Simulation summary

formula & system & functional & remark & Ni-H bond distance [Å] & Ni-Si bond length (min) [Å] & d$_{max}$(Ni–Si) [Å] & length of the Ni-Si bond to the adsorbed species [Å] \\
\hline
bare NiSi(010), in the setting Pnma, whose b is the shortest axis & surface Ni atom (bonded to H and 5 Si, and to Si of the adsorbate; 0.2 Å above the adsorbate-free surface's top heavy atom) beside intact adsorbed SiH3(NMe2), coverage 0.89 per nm² & r2SCAN+rVV10 & the thin slab distorts; the surface is metastable, as it has a lower form & 1.59 & 2.36 & 2.61 & 2.27 \\